1. a single W adatom on Cu(111) with Pb in a quarter of its top layer: transition-state theory on r2SCAN+rVV10 (remark: not checked against measurements; the adatom is metastable, as it's lower once it enters or rearranges the surface; functionals disagree on its spin; the added element's arrangement is assumed) k_hop per path along the easiest direction (T = 25 °C) 0.64 s⁻¹, k_hop per path along the easiest direction (T = 100 °C) 220 s⁻¹, k_hop per path along the easiest direction (T = 250 °C) 170000 s⁻¹, k_hop per path along the easiest direction (T = 400 °C) 6.7e+06 s⁻¹